DFT results

We ran HSE06 on the N_i–O_i center in diamond cubic Si in Fd-3m (charge 0, spin 1/2, about Cs symmetry, nucleus: Si with 4 Si at 2.34 to 2.36 Å, 3.78 Å from the atom with the most spin, mean of 2 alike) (remark: this charge is never the stable one; the isotropic part lacks core polarization) and found that its ²⁹Si isotropic hf coupling (Axx + Ayy + Azz)/3 is -26.2 MHz and its axial component b of the ²⁹Si hyperfine tensor (A∥ = a + 2b) is -3.47 MHz.